Computed values

Calculations on Ga replacing Si in CrB-type calcium monosilicide (25% Ga) with PBEsol yield an electronic DOS in a window of about ±0.4 eV centered on the Fermi energy of 0.382 states/eV per atom.
Calculations on Y2HfB6 (R-3m) with rev-vdW-DF2 yield an enthalpy of formation of -0.74 eV per atom.
With PBEsol, we obtain for the (010) surface of Ga2GeSiO7 (Cm) (8.2 Å film) a theoretical lowest direct bandgap of 2.993 eV.
Calculations on an In3Sr(0001) slab (P63/mmc) (7.5 Å film) with PBE+D3(BJ) (remark: doubtful) yield an electronic DOS in a window of about ±0.2 eV centered on the Fermi energy of 0.534 states/eV per atom.
With r2SCAN, we obtain for a neutral C vacancy in LaBC (I4mm) (24-atom cell) an average outward movement of the atoms coordinating the defect site of -1.338 angstrom and a greatest distance moved by any host atom of 1.338 angstrom.
Calculations on an Au2InGa2(0001) slab (P63/mmc) (12.8 Å film) with r2SCAN yield an average nearest-neighbor distance of 2.627 angstrom, a film thickness measured between the outermost atomic centers of 10.79 angstrom and a shortest interatomic contact of 2.548 angstrom.
Calculations on WMoSe3Te (C2/m) with PBE yield a direction-averaged hole mass mh (harmonic mean) of 1.029 m0.
With PBEsol, we obtain for Al2B4P5N (Cm) (remark: doubtful: it includes the strain energy of another functional's geometry) an enthalpy of formation of -0.42 eV per atom.